DFT results

- BaCaSn3O8 in Cm: rigid-ion Morse (force field) G_Hill 38.22 GPa, VRH Young's modulus 101.1 GPa, νH 0.323, polycrystalline longitudinal elastic wave velocity vl 5.117 km s⁻¹, polycrystalline transverse sound velocity 2.617 km s⁻¹, Debye temperature derived from elastic moduli 352.8 K
- Ba3PbZr2O9 in P-3m1: LAK (remark: doubtful: it includes the strain energy of another functional's geometry) enthalpy of formation -3.09 eV atom⁻¹
- CuAlSnS4 in I-4: LAK calculated bandgap 1.67 eV
- BaCa2Sb2 in P-3m1: DFT (LDA) calculated Eg^dir 1.434 eV
- MoNb2TaC4 in Pmmm: r2SCAN-L V/N 11.1 Å³/atom
- DyPdBi in F-43m: hybrid DFT (HSE06) (remark: not the ground state) calculated bandgap 0.00 eV
- ordered Cd0.5Zn0.5Se in P63mc: DFT-PBEsol frequency of the lowest Γ-point optical mode (negative values denote imaginary frequencies) 30.54 1/cm, orientation-averaged phonon thermal conductivity at 300 K 5.171 W/m-K, in-plane (⊥ c) lattice thermal conductivity at 300 K 5.402 W/m-K, κl,avg (300 K, no isotope scattering) 5.287 W/m-K
- In2BAs2Sb in Imm2: r2SCAN-L enthalpy of formation -0.06 eV atom⁻¹
- K2InBiCl6 in R3, [11-20]–[0001] shear strain: +3.38%: DFT-PBEsol static dielectric constant κ 15.2
- CsRbAgSb in P21/m: B3LYP calculated bandgap 2.14 eV
- V2CrS6 in P-31m: DFT (LDA) (remark: doubtful: it includes the strain energy of another functional's geometry) enthalpy of formation -0.99 eV atom⁻¹
- Ti4PdInC2 in P-6m2, constrained to the Ti4CuInC2 lattice: hybrid DFT (HSE06) calculated bandgap 0.00 eV
- CsK4H5 in C2/m: MACE-MPA-0 (machine-learned potential) V/N 24.3 Å³/atom
- ordered MgSi0.5Ge0.5N2 in Pc: PET-MAD-S 1.6 (machine-learned potential) enthalpy of formation -1.08 eV atom⁻¹
- SbAsTeSe2 in Cm: HSE06+D3(BJ) calculated bandgap 0.76 eV
- CsCd2BO3BrCl in R3: rSCAN calculated bandgap 3.01 eV